Simulation summary

* TiN: GFN1-xTB (tight binding) B0 237 GPa [experiment: bulk modulus 292 GPa]
* NiFeB2 in Pmn21, +2.4% equibiaxial strain in (001), other strain components zero: DFT-PBE calculated energy gap 0.00 eV